Simulation summary

Q: What does r²SCAN give for the P21/c monoclinic phase of HfO2 with Mg dopants at 3.12% of cation sites and charge-neutralizing O vacancies at 1.56% of sites (clamped to the polar phase's (001) plane at +1% biaxial strain, in its own lowest orientation, one quasi-random Hf31MgO63 cell) (remark: not checked against measurements)?
A: The ΔE relative to the polar Pca2_1 film is -55.9 meV per formula unit.

Task: estimate the r²SCAN result for the P21/c monoclinic phase of HfO2 with Sr dopants at 3.12% of cation sites and charge-neutralizing O vacancies at 1.56% of sites (clamped to the polar phase's (001) plane at 0% biaxial strain, in its own lowest orientation, one quasi-random Hf31SrO63 cell) (remark: not checked against measurements).
Answer: ΔE relative to the polar Pca2_1 film -39.9 meV per formula unit